First-principles data

At the r2SCAN meta-GGA level, vacancy-mediated Na diffusion in RhAl (Pm-3m) (replacing rhodium, with a rhodium-site vacancy as its partner) (remark: not checked against measurements) shows a vacancy–solute binding energy, positive for attraction of 0.14 eV.